N12 gives stannite Cu2CdGeTe4 a volume per atom of 28.3 A^3/atom.

hybrid DFT (HSE06) predicts that tetragonal Ge3SeTe2 (No. 139) has a calculated direct band gap of 0.416 eV and a median photon energy hν for optical transitions of 1.592 eV.

DFT (r2SCAN) gives monoclinic Ru3CuAl4 (No. 10) a DOS within ~0.2 eV of E_F of 0.425 states/eV per atom.

vdW-DF3-opt2 gives C16H12O2Se9 (P-1) a calculated direct band gap of 1.071 eV.

SG4 gives monoclinic ordered ZnSe0.25Te0.5S0.25 (No. 8) (-0.8% strain applied along the [001] axis) a hole effective mass (harmonic mean over directions) of 0.268 m_0, a ΔE vs. the undeformed cell of 0.346 meV per atom and a tension-positive uniaxial stress of -0.550 GPa.

PET-OMat-S (machine-learned potential) predicts that MnRh5Ni2 (I4/mmm) has a compression modulus of 123 GPa.

DFT (PBEsol) gives tetragonal YRh2GaGe (No. 129) a ΔE_f of -0.89 eV atom⁻¹.

DFT (PBEsol) predicts that orthorhombic Fe2Co3Pt2Ni (No. 25) has a magnetic moment of 1.52 Bohr magnetons per atom.

SG4 gives orthorhombic Ba4O2TeSe (No. 38) (remark: doubtful) a hole effective mass (harmonic mean over directions) of 0.523 m_0.

hybrid DFT (HSE06) gives cubic NaSrSnNbO6 (No. 216) a lattice parameter a of 7.993 Å, a crystallographic density D_x of 5.440 g/cm^3 and a nearest-neighbor distance averaged over all atoms of 2.142 Å.

hybrid DFT (HSE06) gives CuScSeTe (R3m) (on the lattice of CuGaSeTe) a calculated direct band gap of 1.502 eV.

r²SCAN+rVV10 predicts that monoclinic Cs2PtIClBr2 (No. 6) has a calculated direct band gap of 1.782 eV.